{"compound": "CuInRhZr", "system": "slab cut parallel to the (110) plane, thickness ~9 Å, Co replacing the outermost Cu atoms", "method": "r²SCAN", "work function φ [eV]": 4.03}
{"compound": "Ga2OSc4(100) surface", "space_group": "No. 139", "system": "10.4-Å-thick slab", "method": "r2SCAN+D3(BJ)-ATM", "work function φ [eV]": 3.19}
{"compound": "AgCoF4(010) surface", "space_group": "No. 65", "system": "14.5-Å-thick slab", "method": "PBEsol", "remark": "not the ground state", "work function φ [eV]": 6.87}
{"compound": "GaHf2N(10-10) surface", "space_group": "No. 194", "system": "8.3-Å-thick slab", "method": "rev-vdW-DF2", "work function φ [eV]": 4.12}
{"compound": "Ag2GeSr2", "system": "slab cut parallel to the (010) plane, thickness: approx. 12 Å, indexing: ordered cell, substitution: Cd for outermost Ag", "method": "r²SCAN", "work function φ [eV]": 2.96}
{"compound": "VAu", "space_group": "P21/m", "system": "(010) surface, 5.5 Å film", "method": "WC", "work function φ [eV]": 4.12}
{"compound": "Cu4Rh3(110) surface", "space_group": "No. 139", "system": "9.4-Å-thick slab", "method": "r2SCAN+SOC", "work function φ [eV]": 4.93}
{"compound": "LaSnO", "space_group": "P4/nmm", "system": "(100) surface, 10.1 Å film", "method": "PBEsol", "work function φ [eV]": 2.82}
{"compound": "NbRu3(100) surface", "space_group": "No. 139", "system": "3.8-Å-thick slab", "method": "PBEsol", "work function φ [eV]": 4.29}
{"compound": "Al3Ge2Sc2", "system": "slab cut parallel to the (100) plane, thickness: approx. 10 Å, indexing: ordered cell, substitution: Mg for outermost Al", "method": "r²SCAN", "work function φ [eV]": 3.39}
{"compound": "Ag2InSr2", "system": "slab cut parallel to the (101) plane, thickness: approx. 9 Å, indexing: ordered cell", "method": "PBEsol", "work function φ [eV]": 2.71}
{"compound": "C2Ti2V(001) surface", "space_group": "No. 12", "system": "22.1-Å-thick slab", "method": "BEEF-vdW", "work function φ [eV]": 3.23}
{"compound": "LaScAgGa", "space_group": "F-43m", "system": "(110) surface, 7.6 Å film", "method": "PBEsol", "work function φ [eV]": 3.32}
{"compound": "CuPd3(10-10) surface", "space_group": "No. 194", "system": "9.3-Å-thick slab", "method": "PBEsol", "work function φ [eV]": 5.15}
{"compound": "AlPd2Sr(010) surface", "space_group": "No. 59", "system": "10.3-Å-thick slab", "method": "HSE06", "work function φ [eV]": 3.67}
{"compound": "TiRu3P2", "space_group": "Pmc21", "system": "(010) surface, 6.8 Å film", "method": "r2SCAN+D3(BJ)", "work function φ [eV]": 3.88}